First-principles data

| Formula | Space group | System | Theory | Remark | Result |
|---|---|---|---|---|---|
| C10H12P2O8S2 | P-1 | - | HSE06+D3(BJ) | doubtful | mean electron mass 2.62 electron masses |
| Y2Zn17 | R-3m | +2.4% biaxial strain in the (0001) plane | r²SCAN | - | density of states within about 0.4 eV of the Fermi level 0.238 states/eV per atom; energy relative to the unstrained cell 10.82 meV/atom; mean in-plane stress, positive in tension 4.707 GPa |
| In3Ga3P2As4 | P3m1 | +2.4% biaxial strain in the (11-20) plane | GGA-PBEsol | - | volume 25.3 Å³ per atom |
| TaTi5C4 | P3m1 | - | MACE-MPA-0 (machine-learned potential) | - | energy of formation -0.69 eV per atom |
| BaCo2Si | P63/mmc | -2.4% biaxial strain in the (0001) plane | PET-OMat-S (machine-learned potential) | - | volume 19.7 Å³ per atom |
| FeGe2 | P42/mnm | - | rSCAN | doubtful: the gap is so narrow that the bands may be inverted | mean electron mass 1.09 electron masses |
| BaSrRhGe | R3m | - | PET-OMat-S (machine-learned potential) | - | volume 35.7 Å³ per atom |
| TiRuRhAl | F-43m | -1.2% biaxial strain in the (110) plane | PET-MAD-S 1.6 (machine-learned potential) | - | volume 13.7 Å³ per atom |
| L12-ordered Cu3Ag | - | - | GGA-PBEsol | - | elastic constant C44 77.33 GPa; Poisson's ratio (Hill average) 0.347; longitudinal speed of sound in a polycrystal 4.744 km/s; transverse speed of sound in a polycrystal 2.293 km/s; elastic Debye temperature 328.7 K |
| UFe4Al | F-43m | - | GGA-PBEsol | doubtful; without LO-TO splitting | top optical phonon 347 cm⁻¹ |
| CaRuCoO6 | P-31m | on the lattice of SrRuCoO6 | GGA-PBEsol | - | density of states within about 0.4 eV of the Fermi level 0.593 states/eV per atom; spin polarisation near the Fermi level -33.54 %; largest spin moment on one atom 1.108 μB |
| K3TeO3F3 | R3 | -3% biaxial strain in the (0001) plane | SevenNet-l3i5+D3(BJ) (machine-learned potential) | - | energy relative to the unstrained cell 6.402 meV/atom; mean in-plane stress, positive in tension -1.970 GPa |
| Fe2Co3 | P3m1 | -2% uniaxial strain along [0001] | TASK | - | net moment 2.18 μB per atom |
| MnCr3Pt12 | Im-3m | - | GGA-PBEsol | - | bulk modulus 261 GPa |
| Na2SnF6 | P-31m | - | DD-r²SCANH | - | theoretical smallest direct gap 11.66 eV |
| In3Al2P3Sb2 | Imm2 | - | GGA-PBEsol | - | hole mass (harmonic mean over directions) 0.144 m_e |